Simulation summary

Within harmonic transition-state theory on RPBE//rev-vdW-DF2, the reaction Co(tmeda)Cl2* → Co(CH3N(CH2)CH2CH2N(CH3)CH3)Cl2* + H* on Si-terminated CoSi2(111) precovered with 2.7 N(CH3)2 per nm² (1.49 nm² cell, tmeda: tetramethylethylenediamine) (remark: a bond is so stretched that an adsorbate may be little more than its pieces; includes a transfer of charge that depends on the cell, and is probably overstated; may be too fast, as any rise to the separated fragments isn't counted; further bonds break past the saddle; the reactant is unbound in this method, so this means little) is found to have a log10 of the forward rate constant in s⁻¹ at 200 °C of -8.8, a log10 of the forward rate constant in s⁻¹ at 300 °C of -5.1 and a log10 of the forward rate constant in s⁻¹ at 400 °C of -2.4.
Within HSE06 on r2SCAN geometries, an O atom (bonded to 2 In and 1 Zn; 3.93 Å from the defect) at an O vacancy holding two H (charge 0; as two H on metals; the missing O was bonded to 4 Zn; nearest metals Zn at 1.9 Å, Zn at 1.9 Å, Zn at 1.9 Å, Zn at 2.2 Å and Ga at 3.5 Å) in amorphous 5:1:6 indium-gallium-zinc oxide (remark: such values missed their lab check; a learned potential made the glass) is found to have a ¹⁷O quadrupolar coupling constant C_Q of 4.24 MHz.
The Si interstitial (Si_{i}) in As2Se3 (No. 12) (in the growth that favours it most, with chemical potentials relative to the elements of -1.1 eV for Si) was studied in r2SCAN+rVV10 with HSE06 band edges (remark: a lower state may be missing; not checked against measurements), where its ΔEf(q = 0) with the Fermi energy at the VBM equals 1.84 eV.
an O vacancy near the interface between amorphous SiO2 and monolayer MoS2, SiO2 on top (7.3 Å into the amorphous SiO2 from interface 2, at a site bonded to 2 Si, Fermi level at the VBM of monolayer MoS2, against O2 molecules) was studied in HSE06+D3(BJ) (remark: one site in one model; not checked against measurements), where its defect formation energy in charge state +1 equals 6.90 eV and its defect formation energy in charge state 0 equals 5.79 eV.
Within r2SCAN on HSE06 geometries, Hf on Si's site next to interstitial O in beta-Si3N4 (P63/m) (charge -1, spin 1/2, about C1 symmetry, nucleus: O with 1 Si at 1.79 Å, 1 Hf at 2.04 Å and 1 N at 2.06 Å, part of the defect and with the most spin) (remark: this charge is never the stable one; in a test radical the isotropic part was over 25% off the all-electron value) is found to have an a_iso(¹⁷O) of -64.2 MHz and an axial component of the ¹⁷O hyperfine tensor, (A∥ − A_iso)/2 of -77.2 MHz.
Within transition-state theory on HSE06-D3(BJ)//r2SCAN+rVV10, the etch step (*Si)2(*SiCl)CCl + HCl(g) → (*Si)2CHCl + *SiCl2 (HCl breaking the C-Si dimer bond; C in place of the reacting Si atom) on chlorine-passivated Si(100)-2×1 surface with one chlorine atom on each dimer atom (1.18 nm² cell) (remark: r2SCAN+rVV10 missed its lab check on barriers; a lower path may exist) is found to have a log₁₀ of the barrier-crossing rate (s⁻¹ per free site) from the gas phase at 25 °C and 1 Torr of -25.5, a log₁₀ of the barrier-crossing rate (s⁻¹ per free site) from the gas phase at 250 °C and 1 Torr of -13.2, a log₁₀ of the barrier-crossing rate (s⁻¹ per free site) from the gas phase at 600 °C and 1 Torr of -6.5, a log₁₀ of the surface reaction rate constant k (s⁻¹) from the adsorbed state at 25 °C of -19.3 and a log₁₀ of the surface reaction rate constant k (s⁻¹) from the adsorbed state at 250 °C of -6.2.
Within r²SCAN, MgAl2O4 (Fd-3m) (spinel structure, in shear on (111) along [11-2], other stresses relaxed) is found to have a relative volume change at 21% shear strain of -1.7 %, a relative volume change at 24.5% shear strain of -2.4 %, a relative volume change at 28% shear strain of -2.9 % and a relative volume change at 31.5% shear strain of -3.3 %.
Within PBEsol, a kink in the step along [1-10] on the (110) surface of Cu (Fm-3m) (unreconstructed, from the vicinal (10 11 -2) surface with kinks 10.1 Å apart and terraces 9.4 Å wide, for the Cu atom with 6 neighbours within 3.03 Å) is found to have a z − z_bulk (z along the outward normal of the vicinal surface) of -0.16 Å, a mean signed deviation of bond lengths from their bulk values of -2.9 % and a centre of the occupied d band (εd − EF) of -2.33 eV.
ReCl5 + HN(CH3)2 → Re(N(CH3)2)Cl4 + HCl (protonolysis, gas phase) was studied in r2SCAN-D4//ωB97X-D3(BJ) (remark: the same calculation in ωB97M-V missed its lab check on transition metals' reaction enthalpies; strong spin-orbit coupling is left out), where its heat of reaction ΔH at 298 K equals -57.3 kJ mol⁻¹.
Within TASK, H interstitial near the o-HfO2(100)/a-SiO2 interface (1.5 Å into the amorphous SiO2 from interface 2, bonded to 1 O at charge +1, bonded to 1 Hf + 1 Si at charge -1) (remark: one site in one model; its depth differs with its charge; the same calculation in HSE06 missed its lab check) is found to have an E(+1/-1) − Ev, orthorhombic HfO2 of 3.98 eV.
a bilayer of MoSiGeN4 (N-Ge-N-Mo-N-Si-N from the bottom) on WSi2N4 in AbBcBbA BcCaCcB stacking (sites lettered from the bottom, anions in capitals, strained to a common lattice) was studied in HSE06-D3(BJ) on r2SCAN+rVV10 geometries (remark: not checked against measurements), where its potential step (top vacuum minus bottom vacuum) equals 719.7 mV.
the reaction NH3* + I* → NH2* + HI* on Mo(110) precovered with 6.2 I per nm² (1.12 nm² cell) was studied in r2SCAN+rVV10//rev-vdW-DF2 (remark: the same calculation in rev-vdW-DF2 missed its lab check on clean surfaces' barriers; the barrier may be too high, as the path starts above the reactants' lowest state), where its E_act vs. separately adsorbed reactants equals 2.01 eV and its activation energy of the reverse reaction from the separately adsorbed products equals 0.31 eV.
P substituting for Al at the coincidence interface of RuAl(110) with O-terminated α-quartz SiO2(0001) (one solute atom per 1.26 nm², matched at 10:6 surface cells, rotated by 0°, SiO2 strained by 1.1% and -1%) was studied in r²SCAN (remark: not checked against measurements; an idealized interface, with no sites tried inside the SiO2; the partner has distorted; may not be fully relaxed; the host has moments that may be an artifact; the interface was relaxed in a higher electronic state; the conductor would break within itself first; the fracture surfaces are metastable; the bare oxygen-rich face may have a lower form), where its energy to move a solute from a substitutional site in bulk RuAl to the RuAl fracture surface (negative if bound) equals -0.58 eV.
An O atom (bonded to 2 In and 2 Zn; 3.81 Å from the defect) at an O vacancy holding one H (charge +1; as H on metal; the missing O was bonded to 3 In; nearest metals In at 1.9 Å, In at 2.3 Å, In at 2.6 Å, Zn at 3.3 Å and Zn at 3.3 Å) in amorphous ternary oxide containing indium and zinc in a mole ratio of 1 to 1 was studied in r²SCAN (remark: not checked against measurements; a learned potential made the glass; includes a lasting rearrangement of the glass; without the cell's charged background, about 0.2 eV higher per unit of positive charge; with the core hole its sign may differ), where its O 1s binding energy shift in the initial-state approximation, relative to the O mean in the pristine film equals 0.16 eV and its O 1s binding energy shift in the initial-state approximation, relative to the same atom without the defect equals -0.03 eV.
a short-circuited Mo(110)/wurtzite Al0.67Sc0.33N(0001)/Mo(110) capacitor (8 cation planes thick, ordered alloy with zigzag chains of the rarer cation, bcc Mo strained to fit the film, abrupt single-domain model, with 1/3 N removed and 1/3 O added for each outermost cation at its top interface, polarized away from the top interface) was studied in LDA on r2SCAN+rVV10 geometries (remark: not checked against measurements), where its out-of-plane electric field in the film (negative when opposite to the polarization) equals 1.9 MV/cm.
the reaction Co(acac)2(g) + 1/2 chd(g) → Co(s) + 9/2 C2H4(g) + 4 CO(g) (acac: acetylacetonate, chd: 1,3-cyclohexadiene) was studied in RPBE//rev-vdW-DF2 (remark: this method missed its lab check, putting depositions too far uphill), where its E_elec(products) − E_elec(reactants) equals 5.10 eV, its free energy of reaction, ΔGr, at 200 °C and a partial pressure of 1 bar for each gas equals -0.92 eV, its free energy of reaction, ΔGr, at 300 °C and a partial pressure of 1 bar for each gas equals -2.05 eV and its free energy of reaction, ΔGr, at 400 °C and a partial pressure of 1 bar for each gas equals -3.17 eV.